First-principles data

According to PBEsol on HSE06 geometries, the N–Si complex (NO–SiHf) in ZrHfO4 (space group Pc) (polar orthorhombic phase, Hf and Zr in alternate (001) planes, charge 0, spin 1/2, on the O site with 2 Hf and 1 Zr at a mean 2.11 Å, about C1 symmetry) (remark: this charge is never the stable one) has a total spin population on the Hf atoms of 0.01 electrons, a total spin population on the N atoms of 0.76 electrons, a total spin population on the O atoms of 0.24 electrons, a total spin population on the Si atoms of -0.01 electrons and a total spin population on the Zr atoms of 0.00 electrons.
At the DD-PBE0 on HSE06 geometries level, the Si–Si complex (SiHf–SiHf) in HfO2 (space group Pca21) (charge +1, spin 1/2, about C1 symmetry) (remark: a lower, rearranged state exists; the electron may be partly the host's own) shows a total spin population on the Hf atoms of -0.01 electrons, a total spin population on the O atoms of 1.03 electrons and a total spin population on the Si atoms of -0.02 electrons.